Crystal & Space group & System & Theory & Remark & Isotropic ²⁹Si hyperfine coupling a [MHz] & Axial ²⁹Si hyperfine coupling b (A∥ = a + 2b) [MHz] \\
\hline
diamond cubic Si & Fd-3m & Zn on Si's site next to interstitial C, charge -1, spin 1/2, about C2v symmetry, nucleus: Si with 4 Si at 2.37 to 2.46 Å, 3.84 Å from the atom with the most spin, mean of 2 alike & DD-PBE0 on HSE06 geometries & a lower, rearranged state exists; the isotropic part lacks core polarization & 5.38 & 0.04 \\